1. CuSn$_{4}$(101) surface (P4/nbm), 6.4 Å film: PET-OMat-S (machine-learned potential) specific surface energy 0.37 J m⁻²
2. Hf3TiS3Se5, sheet: TM E$_{vac}$ − E$_{VBM}$ 5.74 eV
3. Zr2CoNi2PdGe3 (Amm2): rSCAN N(E) within ~0.4 eV of E$_{F}$ 0.629 states/eV per atom
4. YSi$_{3}$ (I4/mmm), substitutional ruthenium impurity at the yttrium site (17-fold site), 1 in 8: r2SCAN meta-GGA cell length a 7.144 Å, unit-cell parameter c 10.92 Å, average distance from the dopant site to its 17 nearest neighbors 3.251 Å, relative change in volume per atom -1.304 %
5. SnSb$_{3}$Te$_{6}$, substitutional chlorine impurity at the tellurium site (site 3 of 6) in a sheet, 1 in 12: r2SCAN meta-GGA (remark: doubtful) workfunction 4.93 eV
6. TiMo3C2N2 (P3m1), B substituting for C (next to 3 Mo and 3 Ti), 1 in 8: PBEsol+DMFT largest local d moment surviving at long times in the paramagnet 0.209 Bohr magnetons, largest instantaneous d-electron local moment 1.737 Bohr magnetons
7. Y$_{3}$RhNi (P2$_{1}$/m): PET-OMat-S (machine-learned potential) (remark: without LO-TO splitting) highest Γ-point phonon frequency 218 cm-1
8. Mo$_{2}$Sb$_{3}$ (C2/m): MACE-MPA-0 (machine-learned potential) enthalpy of formation 0.01 eV per atom